First-principles data

aluminum nitride (AlN), Si at the Al position complexed with Zr at the Al position, charge +1, spin 1/2, about C1 symmetry, nucleus: Al with 4 N at 1.86 to 1.95 Å, 3.27 Å from the atom with the most spin by r²SCAN on HSE06 geometries (remark: the isotropic part lacks core polarization) → isotropic component of the aluminum-27 hyperfine interaction 13.5 MHz, ²⁷Al dipolar hyperfine coupling b (A∥ = a_iso + 2b) 1.44 MHz
theta-aluminum oxide, Ga at the Al position complexed with an O monovacancy, charge -1, spin 1/2, on the Al site with 4 O at a mean 1.77 Å and the O site with 3 Al at a mean 1.79 Å, about C1 symmetry, nucleus: Al with 3 O at 1.81 to 1.88 Å and 1 Ga at 2.42 Å, 2.99 Å from the atom with the most spin by PBEsol on HSE06 geometries (remark: the isotropic part lacks core polarization) → isotropic component of the aluminum-27 hyperfine interaction 18.8 MHz, ²⁷Al dipolar hyperfine coupling b (A∥ = a_iso + 2b) 15.7 MHz